Computed values

formula  space group  theory  net spin moment [μB per atom]
BaCrS3  P63/mmc  DFT-r2SCAN  0.00
RbNpI2Br6  P-1  r2SCAN+rVV10  0.00
orthorhombic Ag2V3SbS6  Amm2, #38  DFT-r2SCAN  0.00
monoclinic MnUSe4  P2/m, #10  r2SCAN+rVV10  0.83
rhombohedral Cs2Co3FeF12  R-3m, #166  r2SCAN+U  0.28
monoclinic Zr3TiN  C2/m, #12  DFT-r2SCAN  0.00
trigonal Ba3AgSb2O9  P-3m1, #164  DFT-r2SCAN  0.00
tetragonal MoNi14Al  P4/mmm, #123  DFT-r2SCAN  0.38
monoclinic Na2Ca3NpS6  C2/m, #12  DFT-r2SCAN  0.00
monoclinic MnRh2TeO8  P2/m, #10  r2SCAN+U  0.25
Hf2NbFe8Al  R3m  DFT-r2SCAN  1.26
monoclinic CaPuO2I  P21/m, #11  r2SCAN+U  0.00
Zr2Cr3Si4  P21/c  DFT-r2SCAN  0.00
triclinic CsHg2MnI8  P-1, #2  r2SCAN+U+rVV10  0.34
NbMn6Ge6  P6/mmm  DFT-r2SCAN  0.00
monoclinic Cu2PuCl6  P21/c, #14  r2SCAN+U+rVV10  0.44
Fe5CoRh2  I4/mmm  DFT-r2SCAN  2.33
rhombohedral Cu3Cr8SnS16  R3m, #160  DFT-r2SCAN  0.82
cubic Ra2CaPtO6  Fm-3m, #225  DFT-r2SCAN  0.20
triclinic SrCaV(PO4)2  P-1, #2  r2SCAN+U  0.00
cubic BaCa3Cu  Pm-3m, #221  DFT-r2SCAN  0.04
AcNpPO2  Cmcm  DFT-r2SCAN  0.60
orthorhombic Zr2Fe2In  Cmmm, #65  DFT-r2SCAN  0.00
monoclinic Ba3U2PuS9  C2/m, #12  r2SCAN+rVV10  0.53